Simulation summary

amorphous InGaZnO4, O atom (bonded to 2 In, 1 Ga and 1 Zn; 3.19 Å from the defect) at an O vacancy holding two H (charge 0; as two H on metals; the missing O was bonded to 3 In and 1 Zn; nearest metals In at 2.1 Å, In at 2.3 Å, Zn at 2.3 Å, In at 2.4 Å and Zn at 2.9 Å) by DFT-r2SCAN (remark: such values missed their lab check; a learned potential made the glass; includes a lasting rearrangement of the glass) => quadrupole coupling C_Q of ¹⁷O -2.74 MHz, field-gradient asymmetry η 0.62